crystal & symmetry & system & method & remark & result \\
\hline
Er$_3$As$_5$O$_{12}$ & P1 & - & r2SCAN & 4f moments left out & magnetization M 0.00 Bohr magnetons per atom \\
Co2Al2Te5 & P63/mmc & - & r2SCAN+rVV10 & the magnetic order is undecided & magnetization M 0.27 Bohr magnetons per atom \\
Nb$_9$C$_3$P$_5$SBr & P3m1 & - & r2SCAN+D4 & - & magnetization M 0.00 Bohr magnetons per atom \\
Cs$_2$K$_5$Mo$_3$O$_{13}$ & P2/c & - & r2SCAN+U & - & heat of formation -2.06 eV/atom \\
BaB$_2$Se$_6$ & Cmce & - & r2SCAN+rVV10 & - & computed E$_{gap}$ 1.95 eV \\
CoVO$_4$ & Cmcm & - & r2SCAN+U & - & volume 10.6 A^3/atom \\
SnB$_2$O$_4$ & Ama2 & - & r2SCAN & - & mass density 5.01 g/cc; ΔE vs. competing phases 134 meV atom⁻¹; cohesive energy 5.96 eV/atom \\
C40 CrSi$_2$(10-11) & - & spin-paired calculation & r2SCAN & may be polar & specific surface energy 2.34 J m-2 \\
VP$_2$O$_7$ & P-1 & - & r2SCAN & the magnetic order is undecided & maximum atomic magnetic moment μ$_{max}$ 0.82 μB; saturation magnetic polarisation J$_s$ 0.09 T; energy by which FM order is favored over the best competing order 1 meV per magnetic atom \\
La$_2$O$_2$(CO$_3$) & C2/c & (110) surface plane & r2SCAN & - & specific surface energy 0.88 J m-2 \\
ScZrCu$_2$As$_3$(101) & P2$_1$/m & - & r2SCAN & - & specific surface energy 0.68 J m-2 \\
V$_2$O$_4$(SeO$_3$) & P2$_1$2$_1$2$_1$ & - & HSE06 & - & computed E$_{gap}$ 4.27 eV \\
BiInF8 & Cmmm & - & HSE06+D3 & - & volume 14.2 A^3/atom \\
In$_{19}$P$_{14}$Te$_7$ & P31m & - & r2SCAN+rVV10 & - & compression modulus 46 GPa \\
MnIrPd & P4/nmm & - & r2SCAN & - & magnetization M 0.00 Bohr magnetons per atom \\
Mg$_7$Be$_{15}$In$_2$Te$_{24}$ & P1 & carriers: both & HSE06 & - & minimum vertical VB1–VB2 splitting near the valence band edge (HSE06, no SOC) 1.33 eV \\